## rock-salt AgF (Fm-3m)
r²SCANh results
lattice constant a: 4.921 Å
experiment: a = 4.92 Å (cF8)

## gillespite (BaFeSi4O10)
r2SCAN meta-GGA results
isotropic shear modulus: 28.5 GPa
isotropic Young's modulus: 77.2 GPa
elastic constant C11: 166 GPa
elastic constant C12: 97.8 GPa
elastic constant C13: 60.5 GPa
elastic constant C33: 93.5 GPa